Simulation summary

Crystal & Space group & experiment & Method & Result \\
\hline
CaBiI & No. 63 & - & r2SCAN+rVV10 & calculated density 5.71 g cm⁻³; decomposition energy (negative if stable) 86 meV/atom; energy of cohesion 3.22 eV atom⁻¹; N(EF) 0.20 per eV per atom \\
K2Pb2S3 & No. 13 & - & r2SCAN meta-GGA & calculated density 4.16 g cm⁻³; decomposition energy (negative if stable) 32 meV/atom; energy of cohesion 3.26 eV atom⁻¹ \\
Li2BeSi2 & No. 141 & - & r2SCAN meta-GGA & calculated density 2.00 g cm⁻³; energy of cohesion 3.42 eV atom⁻¹; N(EF) 0.031 per eV per atom \\
Sn3P4 & No. 14 & - & r2SCAN meta-GGA & calculated density 4.77 g cm⁻³; decomposition energy (negative if stable) 3 meV/atom; energy of cohesion 3.36 eV atom⁻¹; N(EF) 0.11 per eV per atom \\
Na2HgTiO4 & No. 13 & - & r2SCAN meta-GGA & calculated density 5.99 g cm⁻³; decomposition energy (negative if stable) 19 meV/atom; energy of cohesion 4.41 eV atom⁻¹ \\
Li2PdBi & No. 216 & - & r2SCAN meta-GGA & calculated density 7.89 g cm⁻³; decomposition energy (negative if stable) -14 meV/atom; energy of cohesion 2.93 eV atom⁻¹; N(EF) 0.31 per eV per atom \\
InO(OH) & Pmn21 & density 6.25 g/cm³ (X-ray density) & optB86b-vdW & calculated density 6.04 g cm⁻³; decomposition energy (negative if stable) -10 meV/atom \\
ordered Ge0.5Si2.5P2 & No. 12 & - & r2SCAN meta-GGA & calculated density 2.50 g cm⁻³; decomposition energy (negative if stable) 42 meV/atom; energy of cohesion 4.18 eV atom⁻¹ \\